Simulation summary

IGZO [P2/m, no. 10], complex of a tin dopant on an indium site and an indium vacancy (Sn_In–V_In), Ga and Zn ordered in rows, charge -1, spin 1/2, on the In site with 6 O at a mean 2.19 Å and the In site with 6 O at a mean 2.19 Å, about C1 symmetry, nucleus: In with 6 O at 2.09 to 2.26 Å, 2.23 Å from the atom with the most spin by DFT-HSE06 (remark: the isotropic part lacks core polarization) → smallest-magnitude principal component of the indium-115 hyperfine interaction -75.9 MHz, A(¹¹⁵In) principal value (second largest in magnitude) -77.0 MHz, ¹¹⁵In HFC tensor principal value of greatest magnitude -82.9 MHz
c-indium oxide, sulfur dopant on an oxygen site (S_O), charge +1, spin 1/2, about C1 symmetry, nucleus: In with 6 O at 2.16 to 2.23 Å, 3.5 Å from the atom with the most spin by DFT-HSE06 (remark: this charge is never the stable one; the isotropic part lacks core polarization) → smallest-magnitude principal component of the indium-115 hyperfine interaction -52.1 MHz, A(¹¹⁵In) principal value (second largest in magnitude) -52.7 MHz, ¹¹⁵In HFC tensor principal value of greatest magnitude -56.5 MHz